DFT results

Compound	Symmetry	Case	measured	Theory	Compression modulus [GPa]
Ga5ScN6	Cm	-	-	GFN1-xTB (tight binding)	103
L12 Ag3In	-	-	-	PBE	79
cubic hafnium(III) nitride	Fm-3m	on the lattice of TiN	unstrained HfN (rock salt, Fm-3m): bulk modulus 306 GPa	PBE	587
Al5As3Sb2	R3m	-	-	MACE-MPA-0+D3(BJ) (machine-learned potential)	74